Simulation summary

compound & case & method & remark & min. d(Cl–Ru), adsorbate Cl to surface Ru [Å] \\
\hline
AlMe2Cl on clean Ru(0001) & coverage 0.99 per nm², intact & vdW-DF2 & at best metastable, as a reacted form is lower in r2SCAN+rVV10 & 2.57 \\